Calculated properties

PBEsol predicts that Sn in bcc Mo (at the Σ13 (431)[-111] STGB) (0.99 solute atoms per nm²) (remark: the same calculation in r2SCAN missed its lab check) has a strongest-binding-site segregation energy, relative to the most stable site in bulk Mo (negative if bound) of -0.75 eV.